crystal & space group & case & theory & remark & result \\
\hline
ZnRhF6 & R-3 & (10-10) surface, 4.3 Å film & DFT (r2SCAN) & - & mean distance to the closest neighbouring atom 1.889 Å; slab thickness d between the centres of the outermost atoms 4.852 Å; min. internuclear distance 1.773 Å \\
Sc6Rh5Ge & Immm & (001) surface, 6.8 Å film & DFT (r2SCAN) & - & mean distance to the closest neighbouring atom 2.722 Å; slab thickness d between the centres of the outermost atoms 4.756 Å; min. internuclear distance 2.637 Å \\
FeAuZn & P4/nmm, No. 129 & (001) surface plane, film 9.5 angstroms in thickness & DFT (r2SCAN) & - & mean distance to the closest neighbouring atom 2.556 Å; slab thickness d between the centres of the outermost atoms 7.110 Å; min. internuclear distance 2.427 Å \\
PdS & P63/mmc, No. 194 & (11-20) surface plane, film 7.2 angstroms in thickness & DFT (PBEsol) & - & mean distance to the closest neighbouring atom 2.406 Å; slab thickness d between the centres of the outermost atoms 5.380 Å; min. internuclear distance 2.376 Å \\
Mg2NiBr6 & C2/m & sheet, 2 layers & HSE06+D3 & - & mean distance to the closest neighbouring atom 2.610 Å; thickness excluding van der Waals radii 9.487 Å; mean interlayer d-spacing 6.454 Å \\
Fe2Co2Ni & R3m, No. 160 & (11-20) surface plane, film 4.9 angstroms in thickness & DFT (r2SCAN) & - & mean distance to the closest neighbouring atom 2.352 Å; slab thickness d between the centres of the outermost atoms 3.936 Å; min. internuclear distance 2.311 Å \\
Sc2ZrNiAu2Al3 & Amm2, No. 38 & (010) surface plane, film 6.2 angstroms in thickness & DFT (r2SCAN) & - & mean distance to the closest neighbouring atom 2.592 Å; slab thickness d between the centres of the outermost atoms 4.613 Å; min. internuclear distance 2.423 Å \\
LaScPd2 & P4/mmm & (110) surface, 9.5 Å film & DFT (r2SCAN) & - & mean distance to the closest neighbouring atom 2.782 Å; slab thickness d between the centres of the outermost atoms 7.858 Å; min. internuclear distance 2.650 Å \\
Hg2NbF6 & P-31m, No. 162 & (10-10) surface plane, film 4.3 angstroms in thickness & DFT (r2SCAN) & - & mean distance to the closest neighbouring atom 2.093 Å; slab thickness d between the centres of the outermost atoms 2.741 Å; min. internuclear distance 1.907 Å \\
Mn3Rh & - & film, in (111) orientation,, ≈8 Å thick, Mn → Fe substitution at the outermost Mn sites & DFT (PBEsol) & doubtful & mean distance to the closest neighbouring atom 2.429 Å; thickness excluding van der Waals radii 6.279 Å; substituent–host NN distance in the slab 2.407 Å \\
Ni2GeSi & P21/m & (001) surface, 11.3 Å film & DFT (r2SCAN) & - & mean distance to the closest neighbouring atom 2.289 Å; slab thickness d between the centres of the outermost atoms 10.39 Å; min. internuclear distance 2.245 Å \\
InAlSe3 & R3m, No. 160 & 2D sheet, number of layers: 2 & rVV10 & - & mean distance to the closest neighbouring atom 2.519 Å; thickness excluding van der Waals radii 16.22 Å; mean interlayer d-spacing 9.674 Å \\
LaNiSi2 & R-3m, No. 166 & (11-20) surface plane, film 3.9 angstroms in thickness & DFT (r2SCAN) & - & mean distance to the closest neighbouring atom 2.494 Å; slab thickness d between the centres of the outermost atoms 1.935 Å; min. internuclear distance 2.293 Å \\
RhPt & - & (10-11) film, about 9 Å thick ({533} on the underlying cubic axes), with Co for the outermost Pt & DFT (PBEsol) & - & mean distance to the closest neighbouring atom 2.600 Å; thickness excluding van der Waals radii 8.224 Å; substituent–host NN distance in the slab 2.485 Å \\
ZrPdSb & Pnma & (001) surface, 4.0 Å film & DFT (r2SCAN) & - & mean distance to the closest neighbouring atom 2.724 Å; slab thickness d between the centres of the outermost atoms 2.810 Å; min. internuclear distance 2.674 Å \\
LaAg2Zn & R-3m, No. 166 & (11-20) surface plane, film 4.6 angstroms in thickness & DFT (r2SCAN) & - & mean distance to the closest neighbouring atom 2.814 Å; slab thickness d between the centres of the outermost atoms 2.668 Å; min. internuclear distance 2.725 Å \\